Simulation summary

crystal	case	functional	remark	result
a-InZnO (In:Zn = 5:1)	In atom (bonded to 5 O at 2.11 to 2.17 Å), defect-free, quenched sample 7	HSE06 on r²SCAN geometries	such values missed their lab check, which had only other elements; a learned potential made the glass	QCC C_Q for In-115 199 MHz
a-InGaO (In:Ga = 2:1)	In atom (bonded to 5 O and 1 H; to 6 O without the defect; 2.33 Å from the defect) at an O vacancy holding one H (charge +1; as H on metal; the missing O was bonded to 4 In; nearest metals In at 2.2 Å, In at 2.2 Å, In at 2.4 Å, In at 2.6 Å and In at 3.6 Å)	r2SCAN	such values missed their lab check, which had only other elements; a learned potential made the glass	QCC C_Q for In-115 -414 MHz; EFG asymmetry parameter η 0.76